Calculated properties

- an O vacancy holding one H in amorphous InGaZnO4 of low density (4.75 g/cm³), charge +1, with H bonded to Ga at 1.63 Å, Zn at 1.94 Å, and 2.74 Å from the nearest O: r²SCAN (remark: a learned potential made the glass; this method's wavenumbers just missed their lab check) highest harmonic vibrational frequency of H 1599 cm⁻¹, Bader charge of H -0.43 e
- an O vacancy holding one H in amorphous In-Ga-Zn oxide (In:Ga:Zn = 1:2:1), charge -1, with H bonded to Zn at 1.66 Å, In at 1.81 Å, and 2.44 Å from the nearest O: r²SCAN (remark: a learned potential made the glass; this method's wavenumbers just missed their lab check) highest harmonic vibrational frequency of H 1763 cm⁻¹, Bader charge of H -0.41 e
- H_i in a-In2O3, charge -1, with H bonded to In at 1.89 Å, In at 1.90 Å, and 2.42 Å from the nearest O: r²SCAN (remark: a learned potential made the glass; this method's wavenumbers just missed their lab check) highest harmonic vibrational frequency of H 1421 cm⁻¹, Bader charge of H -0.44 e
- one H atom captured in an O vacancy in a-InGaZnO_x (In:Ga:Zn = 3:2:1), charge -1, with H bonded to In at 1.79 Å, and 2.65 Å from the nearest O: r²SCAN (remark: a learned potential made the glass; this method's wavenumbers just missed their lab check) highest harmonic vibrational frequency of H 1451 cm⁻¹, Bader charge of H -0.42 e
- an O vacancy holding one H in amorphous In-Ga-Zn oxide (In:Ga:Zn = 3:1:1), charge +1, with H bonded to Ga at 1.86 Å, In at 2.29 Å, and 2.54 Å from the nearest O: r²SCAN (remark: a learned potential made the glass; this method's wavenumbers just missed their lab check) highest harmonic vibrational frequency of H 1050 cm⁻¹, Bader charge of H -0.55 e
- H at an O vacancy site in amorphous In Ga oxide with In and Ga in the atomic ratio 2:1, charge +1, with H bonded to Ga at 1.83 Å, In at 1.84 Å, and 2.66 Å from the nearest O: r²SCAN (remark: a learned potential made the glass; this method's wavenumbers just missed their lab check) highest harmonic vibrational frequency of H 1496 cm⁻¹, Bader charge of H -0.45 e
- an O vacancy holding one H in amorphous In-Ga-Zn oxide (In:Ga:Zn = 3:1:2), charge +1, with H bonded to Ga at 1.59 Å, In at 2.03 Å, and 2.55 Å from the nearest O: r²SCAN (remark: a learned potential made the glass; this method's wavenumbers just missed their lab check) highest harmonic vibrational frequency of H 1808 cm⁻¹, Bader charge of H -0.42 e
- interstitial H in amorphous In-Ga-Zn-O with an In:Ga:Zn atomic ratio of 1:1:2, charge -1, with H bonded to Ga at 1.66 Å, In at 1.87 Å, and 2.34 Å from the nearest O: r²SCAN (remark: a learned potential made the glass; this method's wavenumbers just missed their lab check) highest harmonic vibrational frequency of H 1854 cm⁻¹, Bader charge of H -0.46 e
- H_i in a-Ga2O3, charge -1, with H bonded to Ga at 1.60 Å, and 2.52 Å from the nearest O: r²SCAN (remark: a learned potential made the glass; this method's wavenumbers just missed their lab check) highest harmonic vibrational frequency of H 1754 cm⁻¹, Bader charge of H -0.45 e
- interstitial H in amorphous In-Zn oxide (In:Zn = 2:1), charge -1, with H bonded to Zn at 1.59 Å, Zn at 2.25 Å, and 2.67 Å from the nearest O: r²SCAN (remark: a learned potential made the glass; this method's wavenumbers just missed their lab check) highest harmonic vibrational frequency of H 1632 cm⁻¹, Bader charge of H -0.43 e
- interstitial H in amorphous In-Ga-Zn-O with an In:Ga:Zn atomic ratio of 2:3:1, charge -1, with H bonded to In at 1.79 Å, Ga at 1.83 Å, and 2.33 Å from the nearest O: r²SCAN (remark: a learned potential made the glass; this method's wavenumbers just missed their lab check) highest harmonic vibrational frequency of H 1671 cm⁻¹, Bader charge of H -0.43 e
- H at an O vacancy site in amorphous Ga Zn oxide with Ga and Zn in the atomic ratio 1:2, charge +1, with H bonded to Ga at 1.68 Å, Zn at 1.75 Å, and 2.79 Å from the nearest O: r²SCAN (remark: a learned potential made the glass; this method's wavenumbers just missed their lab check) highest harmonic vibrational frequency of H 1547 cm⁻¹, Bader charge of H -0.44 e